1. La/Al co-substituted Sr5Ti4O13 (Ruddlesden-Popper phase, 2 La replacing Sr and 2 Al replacing Ti in 2 f.u.), lowest arrangement found, stress-free, space group P-1, the ideal Ruddlesden-Popper cell's axes a ≤ b: DFT (PBEsol) (remark: not checked against measurements; its symmetry isn't settled) lattice constant a 3.859 Å, lattice constant b 3.860 Å, lattice constant c 35.610 Å, volume per formula unit 265.25 Å³, mean bond angle at the anions that join octahedra 172.6 degrees, largest deviation of a cell angle from 90° 0.1 degrees
2. hydroxylated monoclinic ZrO2(-111), with 4.5 bridging OH per nm², N atom (in C7H10NZr; bonded to 2 C and Zr, and to Zr of the surface) of the adsorbed product of the step O-Zr(C5H5)(NMe2)2* → O-Zr(C5H5)(NMeCH2)* + HNMe2 (earlier: ZrCp(NMe2)3 binds at O-H and loses NMe2 as HNMe2), coverage 0.75 per nm²: HSE06 ΔSCF on r2SCAN+rVV10 geometries (remark: not checked against measurements; the product may have lower forms) core-level N 1s binding-energy shift (relative to N bonded to 2 C and Zr in gaseous ZrCp(NMe2)3, a mean over 3 such atoms) -0.51 eV
3. In-site-doped In2O3 (Ia-3) with [Hf]/([Hf] + [In]) = 1.56% (4.8×10²⁰ cm⁻³), periodic array of neutral dopants, site beside 6 O, at the undoped r2SCAN lattice, site symmetry 2, no spin-orbit coupling: LAK on r2SCAN geometries (remark: not checked against measurements; another form is close in energy, and other methods may prefer it) dopant scattering potential for electrons (rms matrix element times cell volume, between states 0.54 Å⁻¹ apart and 0.99 eV from the band edge) 44 eV Å³
4. α-Al2O3 (R-3c), Ga on Al's site next to interstitial O, charge -1, spin 1/2, about C1 symmetry, nucleus: O with 4 Al at 1.83 to 1.99 Å, 2.18 Å from the atom with the most spin: PBEsol on HSE06 geometries (remark: this charge is never the stable one) isotropic ¹⁷O hyperfine coupling a -27.4 MHz, axial ¹⁷O hyperfine coupling b (A∥ = a + 2b) -8.32 MHz, quadrupole coupling eQVzz/h of ¹⁷O 1.86 MHz, net spin on the atom (in its Voronoi cell) 0.048 electrons
5. cubic Al8SbAs7 (#216), point defect Ta_i, an ordered alloy: DD-RSH-CAM distance from the Ta atom to its nearest neighbour, Al (charge +2) 2.70 Å, distance from the Ta atom to its nearest neighbour, Al (charge +1) 2.63 Å, distance from the Ta atom to its nearest neighbour, Al (charge 0) 2.57 Å
6. Lu + Re system (two neutral atoms in free space), lowest electronic state found, relative to the separate atoms: scalar-relativistic CCSD(T) (remark: not checked against measurements; lacks spin-orbit coupling, which matters here) interaction energy (1.1 Å apart) 155.3 eV, interaction energy (1.2 Å apart) 94.24 eV, interaction energy (1.3 Å apart) 57.15 eV, interaction energy (1.4 Å apart) 34.30 eV, interaction energy (1.5 Å apart) 20.26 eV, interaction energy (1.6 Å apart) 11.80 eV
7. amorphous In-Ga-Zn oxide (In:Ga:Zn = 1:1:4), O atom (bonded to 1 In and 3 Zn; 2.68 Å from the defect) at an O vacancy holding two H (charge 0; as two H on metals; the missing O was bonded to 1 In, 1 Ga and 2 Zn; nearest metals Ga at 1.8 Å, Zn at 2.1 Å, In at 2.4 Å, Zn at 2.6 Å and Ga at 3.3 Å): DFT (r2SCAN) (remark: not checked against measurements; a learned potential made the glass; with the core hole its sign may differ) initial-state O 1s binding-energy shift (relative to its element's mean in the defect-free film) 0.17 eV, initial-state O 1s binding-energy shift (relative to the same atom without the defect) -0.12 eV
8. insertion reaction Nb(CH3)3Cl2 + SiF2 → Nb(SiClF2)(CH3)3Cl in the gas phase: ωB97X-D3(BJ) Nb-Cl distance (reacting bond in the first reactant) 2.32 Å, Nb-Cl Mayer bond order (reacting bond in the first reactant) 1.15, Hirshfeld charge on the Nb in the first reactant 0.79 e
9. ML GaSe atop polar ML CuBiP2Se6, √3×√3 on 1×1 cells, rotated by 30°, the polar layer strained to fit, the polar layer's dipole away from GaSe, which lies on its side without the Cu: rev-vdW-DF2 (remark: not checked against measurements) electrostatic potential step (vacuum above minus below) -0.320 V
10. Si-Si scission by NH2O⁻(aq) (Si model cluster: SiH(SiH3)F-SiH3), 3 further explicit waters, etchant at 1 mol/L, associative path: ωB97M-V/C-PCM//B3LYP-D4 (remark: this method missed its lab check; in ωB97M-V/SMD it lies below a neighboring minimum, so is no barrier from that side) Gibbs energy of the fourth transition state relative to the separated reactants (H transfer, 25 °C) -2.3 kJ/mol
11. Sn at the Σ3 (111)[1-10] symmetric tilt grain boundary in fcc Rh, one solute atom per 0.75 nm²: DFT (PBEsol) (remark: the same calculation in r2SCAN missed its lab check) segregation energy from a substitutional site in bulk Rh (negative if bound) (most stable site) -0.04 eV
12. bare TiN(100), Hf atom (bonded to 10 C and 2 Cl) of intact adsorbed HfCp2Cl2, coverage 0.86 per nm²: r2SCAN on r2SCAN+rVV10 geometries Bader charge of Hf (ground state) 2.07 e
13. initially bare GaAs(110), after adsorbing 4.4 H per nm², reaction 1/2 H2(g) → H(surface), 1.35 nm² cell: RPBE//r2SCAN+rVV10 (remark: r2SCAN+rVV10 missed its lab check on metals) mean reaction energy (from zero up to this coverage) 0.03 eV, mean reaction energy (from 3.0 per nm² up to this coverage) -0.03 eV
14. orthorhombic Al3Ni (#62), cementite-type structure, axes c < a < b, in shear on (110) along [001], other stresses relaxed: DFT (r2SCAN) (remark: this method missed its lab check) ratio of the ideal strength to the shear modulus 0.098
15. clean β-Ga2O3(010) surface, C atom (in CHO2; bonded to H and 2 O) of reacted HCOOH (split into CHO2 (on Ga) and H (on O)), coverage 0.73 per nm²: r2SCAN ΔSCF on r2SCAN+rVV10 geometries (remark: not checked against measurements; the surface is metastable, as it has a lower form; other products may be lower; less sure, as electrons probably drifted into a level that the hole pulls down) core-level C 1s binding-energy shift (relative to C bonded to H and 2 O in gaseous HCOOH) -0.67 eV, final-state (screening) part of the C 1s shift (relative to C bonded to H and 2 O in gaseous HCOOH) -2.26 eV
16. amorphous In-Zn oxide (In:Zn = 2:1), O atom (neighbours In at 2.08 Å (which has 6 O), In at 2.10 Å (5 O), In at 2.14 Å (5 O); 2.88 Å from the defect) at an O vacancy (charge 0; the missing O was bonded to 3 In; nearest metals In at 1.6 Å, In at 2.0 Å, In at 2.3 Å, In at 3.6 Å and In at 3.6 Å), 1 eV broadening, energy scale calibrated to ZnO's measured peak: r2SCAN with half a core hole (remark: not checked against measurements; a learned potential made the glass; it may ionize in a larger cell) peak cross-section of the O K-edge absorption (1st of 4 peaks) 0.98 Mb, peak cross-section of the O K-edge absorption (2nd of 4 peaks) 0.74 Mb, peak cross-section of the O K-edge absorption (3rd of 4 peaks) 0.72 Mb, peak cross-section of the O K-edge absorption (4th of 4 peaks) 0.63 Mb